DFT-r2SCAN gives orthorhombic ordered Ta₀.₅Nb₀.₅ (Cmmm, no. 65) a shear modulus of 49 GPa and a Young's modulus of 136 GPa.
DFT-r2SCAN predicts that monoclinic BaNbReO₇ (P2₁, no. 4) has a shear modulus of 19 GPa and a Young's modulus of 51 GPa.
DFT-r2SCAN gives GdY16ScGa6O36 (Cm) a shear modulus of 67 GPa and a Young's modulus of 175 GPa.
DFT-r2SCAN gives hexagonal MgSc₂Ga₂O₇ (P6₃mc, no. 186) a shear modulus of 80 GPa and a Young's modulus of 210 GPa.
DFT-r2SCAN predicts that hexagonal Zr₃Nb₂Ga₃B (P6₃/mcm, no. 193) has a shear modulus of 65 GPa and a Young's modulus of 169 GPa.
DFT-r2SCAN predicts that orthorhombic Gd₂Mn₂O₇ (Ima2, no. 46) has a shear modulus of 92 GPa and a Young's modulus of 238 GPa.
r2SCAN+rVV10 predicts that orthorhombic In₂VO₄(AsO₄) (Amm2, no. 38) has a shear modulus of 45 GPa and a Young's modulus of 116 GPa.
DFT-r2SCAN predicts that NaMnW2O8 (P-1) has a shear modulus of 23 GPa and a Young's modulus of 58 GPa.
r2SCAN+rVV10 predicts that rhombohedral ZrOSe (R-3m, no. 166) has a shear modulus of 32 GPa and a Young's modulus of 80 GPa.
r2SCAN+rVV10 predicts that orthorhombic YRh₂As (Pnma, no. 62) has a shear modulus of 55 GPa and a Young's modulus of 148 GPa.
DFT-PBEsol predicts that orthorhombic Sc₇Pd₃₉BeSn₈Si (Imm2, no. 44) has a shear modulus of 57 GPa and a Young's modulus of 151 GPa.
DFT-r2SCAN predicts that tetragonal Be₂CdGe₅As₂Te₂ (P-4m2, no. 115) has a shear modulus of 39 GPa and a Young's modulus of 98 GPa.